Computed values

According to r2SCAN + SOC, conduction electrons in L12 Pt3Pb (remark: The undoped crystal's own electrons and holes change the coefficient by 10 μV/K or more up to 10²¹ per cm³ at 300 K, up to 10²¹ at 600 K and up to 10²¹ at 900 K, and the second set's often at heavier doping and lower temperature too. Those values, of which some even have their sign reversed, hang on the overlap, and on giving electrons and holes the same relaxation time. HSE06 gives these bands no gap) has a thermopower S with 1e+18 carriers/cm³ at 600 K of 25 uV/K, a thermopower S with 1e+19 carriers/cm³ at 600 K of 24 uV/K, a thermopower S with 1e+20 carriers/cm³ at 600 K of 22 uV/K and a thermopower S with 1e+21 carriers/cm³ at 600 K of -17 uV/K. At the HSE06 + SOC level, hole carriers in trigonal Sr2Zn2O2SeS [P3m1, #156] shows a thermopower S with 1e+18 carriers/cm³ at 600 K of 533 uV/K, a thermopower S with 1e+19 carriers/cm³ at 600 K of 336 uV/K, a thermopower S with 1e+20 carriers/cm³ at 600 K of 153 uV/K and a thermopower S with 1e+21 carriers/cm³ at 600 K of 67 uV/K.